First-principles data

We ran WC on H₆Rb₃Rh [Fm3̄m] (uniaxially strained by -2.4% along [110], zero transverse strain) and found that its calculated band gap Eg is 3.04 eV.

We ran r2SCAN on AlAs₃Ga₂ [I4̄m2] and found that its calculated band gap Eg is 1.37 eV.

When Ge₃PbSi₂ [Imm2] is calculated with PBEsol, the calculated band gap Eg is 0.00 eV.

We ran HSEsol on Al3NAs2 [I-4m2] (at 16 GPa) and found that its calculated band gap Eg is 1.49 eV.

When Al₄AsBi₃ [P4̄3m] is calculated with HSE06, the calculated band gap Eg is 0.59 eV.

When Pd2In3 [P-3m1] (-2.4% uniaxial strain along [0001]) is calculated with HSE06, the calculated band gap Eg is 0.00 eV.

When Ni₅Sc [F4̄3m] (biaxial ε∥ = -0.8%, (111) plane) is calculated with rSCAN, the calculated band gap Eg is 0.00 eV.

When LiN₃ (lithium azide) [C2/m] is calculated with rMGGAC, the calculated band gap Eg is 4.45 eV.

We ran PBE0+SOC on ordered Mg₀.₄Zn₀.₆S₀.₈Se₀.₂ [I4̄m2] and found that its calculated band gap Eg is 4.09 eV.

We ran rVV10 on AlS [P63/mmc] and found that its calculated band gap Eg is 1.53 eV.

When BaMgPt2O6 [Amm2] is calculated with r2SCAN, the calculated band gap Eg is 1.21 eV.

When monoclinic CaGe₂O₅ is calculated with SOGGA11-X, the calculated band gap Eg is 6.81 eV.